{"compound": "monoclinic Nb3W3C5", "space_group": "Cm", "method": "PET-MAD-S 1.6 (machine-learned potential)", "formation energy [eV atom⁻¹]": -0.3}
{"compound": "tetragonal Na2TaNbO6", "space_group": "P4mm", "method": "MACE-MPA-0 (machine-learned potential)", "formation energy [eV atom⁻¹]": -2.7}
{"compound": "HfNb2VC4", "space_group": "R3m", "method": "PET-MAD-S 1.6 (machine-learned potential)", "formation energy [eV atom⁻¹]": -0.8}
{"compound": "TiVO4", "space_group": "Cmmm", "method": "DFT-PBEsol", "remark": "doubtful: it includes the strain energy of another functional's geometry", "formation energy [eV atom⁻¹]": -2.9}
{"compound": "BaZn2As2", "space_group": "Pnma", "method": "PET-OMat-S (machine-learned potential)", "formation energy [eV atom⁻¹]": -0.7}
{"compound": "orthorhombic BiAuO3", "space_group": "Ama2", "method": "DFT-PBE", "remark": "doubtful: it includes the strain energy of another functional's geometry", "formation energy [eV atom⁻¹]": -0.7}
{"compound": "SiS2-type beryllium chloride", "experimental value": "formation enthalpy -494 kJ/mol (SiS2 type)", "method": "DFT (LDA)", "remark": "doubtful: it includes the strain energy of another functional's geometry", "formation energy [eV atom⁻¹]": -1.6}
{"compound": "ordered Hf0.75Zr0.25S3", "system": "sheet", "method": "DFT-PBEsol", "formation energy [eV atom⁻¹]": -1.3}
{"compound": "triclinic ScGaAl6N8", "space_group": "P1", "method": "DFT (LDA)", "formation energy [eV atom⁻¹]": -1.8}
{"compound": "monoclinic CdGeI4", "space_group": "Pm", "method": "PBE+D3", "remark": "doubtful: it includes the strain energy of another functional's geometry", "formation energy [eV atom⁻¹]": -0.7}
{"compound": "ZrSn2GeSi2N8", "space_group": "Pm", "method": "DFT (LDA)", "remark": "doubtful: it includes the strain energy of another functional's geometry", "formation energy [eV atom⁻¹]": -0.7}
{"compound": "In3Al2GaSe6", "system": "sheet", "method": "PBE+rVV10L", "remark": "doubtful: it includes the strain energy of another functional's geometry", "formation energy [eV atom⁻¹]": -0.5}
{"compound": "monoclinic Ca2Mn3O8", "space_group": "C2/m", "method": "DFT-r2SCAN", "remark": "not the ground state; doubtful: it includes the strain energy of another functional's geometry", "formation energy [eV atom⁻¹]": -2.5}
{"compound": "Pd6SiGe2", "space_group": "P-6", "method": "PET-OMat-S (machine-learned potential)", "formation energy [eV atom⁻¹]": -0.6}
{"compound": "monoclinic Ga2AsN", "space_group": "Cm", "method": "DFT (LDA)", "remark": "doubtful: it includes the strain energy of another functional's geometry", "formation energy [eV atom⁻¹]": -0.4}
{"compound": "monoclinic titanium orthosilicate", "space_group": "C2", "method": "DFT-PBE", "formation energy [eV atom⁻¹]": -2.9}
{"compound": "monoclinic zinc metagermanate", "space_group": "C2/c", "method": "PBE+D3(BJ)", "remark": "doubtful: it includes the strain energy of another functional's geometry", "formation energy [eV atom⁻¹]": -1.5}
{"compound": "Pb3SiGe4", "space_group": "P-43m", "method": "AM05", "formation energy [eV atom⁻¹]": 0.3}
{"compound": "orthorhombic TiVNb2O8", "space_group": "Immm", "method": "DFT-PBE", "formation energy [eV atom⁻¹]": -2.6}
{"compound": "HfSnTe2S2", "space_group": "P2/m", "method": "LAK", "remark": "doubtful: it includes the strain energy of another functional's geometry", "formation energy [eV atom⁻¹]": -0.8}
{"compound": "monoclinic InGa5Al4Sb10", "space_group": "Pm", "method": "DFT-PBEsol", "formation energy [eV atom⁻¹]": -0.1}
{"compound": "trigonal Mg3CdZn4Se8", "space_group": "P3m1", "method": "revPBE+D3(BJ)", "remark": "doubtful: it includes the strain energy of another functional's geometry", "formation energy [eV atom⁻¹]": -0.8}
{"compound": "orthorhombic ordered CaSn0.5Ge0.5", "space_group": "Amm2", "method": "DFT-PBEsol", "formation energy [eV atom⁻¹]": -0.7}
{"compound": "monoclinic YScAl3N5", "space_group": "Cm", "method": "SevenNet-0 (machine-learned potential)", "formation energy [eV atom⁻¹]": -1.3}
{"compound": "NaBa3BiO6", "space_group": "R-3c", "method": "PBE+D3", "remark": "doubtful: it includes the strain energy of another functional's geometry", "formation energy [eV atom⁻¹]": -2.1}
{"compound": "rhombohedral InGaO3", "space_group": "R-3", "method": "DFT-PBE", "formation energy [eV atom⁻¹]": -1.7}
{"compound": "trigonal TaWN2", "space_group": "P3m1", "method": "PET-OMat-S (machine-learned potential)", "formation energy [eV atom⁻¹]": -0.4}
{"compound": "KAg2SbTe4", "space_group": "I-42m", "method": "DFT-PBEsol", "formation energy [eV atom⁻¹]": -0.1}
{"compound": "triclinic Sn2GeSiO8", "space_group": "P-1", "method": "MACE-MPA-0+D3(BJ) (machine-learned potential)", "formation energy [eV atom⁻¹]": -2.1}
{"compound": "monoclinic ordered Sb2Se1.5Te1.5", "space_group": "C2/m", "method": "r²SCAN+rVV10", "remark": "doubtful: it includes the strain energy of another functional's geometry", "formation energy [eV atom⁻¹]": -0.2}
{"compound": "LaYSc2O6", "space_group": "Pmn21", "method": "DFT (LDA)", "remark": "doubtful: it includes the strain energy of another functional's geometry", "formation energy [eV atom⁻¹]": -3.9}
{"compound": "monoclinic Ge4SnSiN8", "space_group": "Pm", "method": "PET-OMAD-S (machine-learned potential)", "formation energy [eV atom⁻¹]": -0.2}